DFT results

When the Mo1 N7 Ti4 Zr2 (001) surface [#12] (13.5 Å thin film) is calculated with PBEsol, the DOS within ~0.2 eV of E_F is 0.522 states/eV per atom.
When Fe1 Ta1 Zr2 [#99] is calculated with HSE06, the DOS within ~0.2 eV of E_F is 0.619 states/eV per atom, the DOS spin polarization near E_F is -19.42 % and the largest atomic spin magnetic moment is 2.346 μ_B.
We ran r2SCAN on Fe7 Ni2 [#164] and found that its DOS within ~0.2 eV of E_F is 0.623 states/eV per atom, its DOS spin polarization near E_F is -54.96 % and its largest atomic spin magnetic moment is 3.026 μ_B.
We ran BEEF-vdW on a (010)-cut slab of Mg2 Si1 Zn1 (about 8 Å thick, orientation given in the ordered crystal's axes, with calcium in place of the outermost magnesium) and found that its DOS within ~0.2 eV of E_F is 0.494 states/eV per atom.
When a (100)-cut slab of Bi1 Ca1 Mg1 (film thickness ~9 Å, plane indexed on the ordered lattice) is calculated with PBEsol+D3(BJ), the DOS within ~0.2 eV of E_F is 0.342 states/eV per atom.
We ran r2SCAN on the Cu2 Ga7 Sr3 (100) surface [#12] (4.6 Å thin film) (remark: doubtful) and found that its DOS within ~0.2 eV of E_F is 0.514 states/eV per atom.
We ran HSE06 on Ba3Pd2Cu2 [C2/m] and found that its DOS within ~0.2 eV of E_F is 0.339 states/eV per atom.
When the (110) surface of MoCu [P4/mmm] (5.4 Å film) is calculated with MS1, the DOS within ~0.2 eV of E_F is 1.448 states/eV per atom.